Computed values

## InGaZnO$_{4}$ in the amorphous phase, In atom (neighbours O at 2.13, 2.19, 2.20, 2.20 and 2.27 Å; H at 1.94 Å; nearest metal Zn at 3.15 Å; 1.94 Å from the defect) at an O vacancy holding two H (charge +2; as one H on metal and a hydroxyl; the missing O was bonded to 3 In and 1 Ga; nearest metals In at 2.1 Å, In at 2.2 Å, Ga at 2.3 Å, In at 2.4 Å and Ga at 3.4 Å)
HSE06 on r²SCAN geometries results
remark: such values missed their lab check, which had only other elements; a learned potential made the glass
¹¹⁵In quadrupolar coupling constant C_Q: -142 MHz
η$_{Q}$: 0.20